Simulation summary

| compound | system | theory | remark | thermochemical threshold at 0 K [eV] |
|---|---|---|---|---|
| gas-phase dissociative ionization e⁻ + GaCl2(NMe2) → GaCl2 + NMe2⁺ (rearranged) + 2 e⁻ | - | B2GP-PLYP-D3(BJ)//ωB97X-D3(BJ) | not checked against measurements | 8.98 |
| gas-phase ion-pair formation e⁻ + NbF₅(py) → NbF₅⁻ + pyridine⁺ + e⁻ | py: pyridine | r²SCAN-D4//ωB97X-D3(BJ) | not checked against measurements | 8.56 |
| gas-phase dissociative ionization e⁻ + SiCl(NMe2)3 → SiCl(NMe2)2 + NMe2⁺ (rearranged) + 2 e⁻ | - | PBE0-D3(BJ)//ωB97X-D3(BJ) | not checked against measurements | 9.87 |
| gas-phase ion-pair formation e⁻ + SiI(NMe2)2 → SiI(NMe2)⁻ + NMe2⁺ (rearranged) + e⁻ | - | B2GP-PLYP-D3(BJ)//ωB97X-D3(BJ) | not checked against measurements | 7.15 |
| gas-phase ion-pair formation e⁻ + Ir(NMe2)3 → Ir(NMe2)2⁻ + NMe2⁺ (rearranged) + e⁻ | - | PBE0-D3(BJ)//ωB97X-D3(BJ) | not checked against measurements | 7.83 |
| gas-phase ion-pair formation e⁻ + BMe2(NC4H8) → BMe(NC4H8)⁺ + CH3⁻ + e⁻ | ligand: pyrrolidino | r²SCAN-D4//ωB97X-D3(BJ) | not checked against measurements | 9.77 |
| gas-phase dissociative ionization e⁻ + La(NH2)(OEt)2 → La(NH2)(OEt) + OEt⁺ (rearranged) + 2 e⁻ | - | r²SCAN-D4//ωB97X-D3(BJ) | not checked against measurements | 10.86 |
| dissociative electron attachment to AsH₂N(SiMe3)2 in the gas phase yielding the AsH₂⁻ anion and the neutral •N(SiMe3)2 radical | hmds: bis(trimethylsilyl)amido | r²SCAN-D4//ωB97X-D3(BJ) | not checked against measurements | 1.48 |
| gas-phase dissociative electron attachment e⁻ + Ti(NHMe)(NMe2)3 → Ti(NHMe)(NMe2)2⁻ + NMe2 | - | PBE0-D3(BJ)//ωB97X-D3(BJ) | not checked against measurements; a ground state's spin is unsure | 3.22 |
| gas-phase dissociative ionization e⁻ + YH(OiPr)2 → Y(OiPr)2⁺ + H + 2 e⁻ | - | ωB97M-V//ωB97X-D3(BJ) | not checked against measurements | 8.31 |
| the gas-phase dissociative electron attachment e⁻ + Ti(tBu)(OMe)3 → Ti(OMe)3 + tBu⁻ | - | PBE0-D3(BJ)//ωB97X-D3(BJ) | not checked against measurements | 2.18 |
| gas-phase dissociative electron attachment e⁻ + NiF(iPr-amd) → NiF + iPr-amd⁻ | iPr-amd: N,N'-diisopropylacetamidinato | PBE0-D3(BJ)//ωB97X-D3(BJ) | not checked against measurements | 2.20 |